{"compound": "4H-carborundum", "system": "substitutional silver impurity at the silicon site, 4H polytype, charge -2, spin 1/2, on the hexagonal site of Si, about C1 symmetry, nucleus: C with 3 Si at 1.81 to 1.83 Å and 1 Ag at 2.14 Å, 3.44 Å from the atom with the most spin", "method": "DFT-HSE06", "¹³C isotropic hyperfine parameter a_iso [MHz]": 30.5, "b(¹³C) (where A∥ = a + 2b) [MHz]": 22.7, "spin density integrated over the atom's Voronoi cell [electrons]": 0.230, "integrated s spin density inside the atomic PAW sphere [electrons]": 0.008, "net p-electron spin within the atom's projector augmented-wave sphere [electrons]": 0.126}
{"compound": "carbon", "space_group": "Fd-3m", "system": "substitutional gold impurity, charge +1, spin 1, about C3v symmetry, nucleus: C with 3 C at 1.50 Å and 1 Au at 1.90 Å, 1.9 Å from the atom with the most spin", "method": "r²SCAN on HSE06 geometries", "remark": "in a test radical the isotropic part was over 25% off the all-electron value", "¹³C isotropic hyperfine parameter a_iso [MHz]": -3.55, "b(¹³C) (where A∥ = a + 2b) [MHz]": -1.19}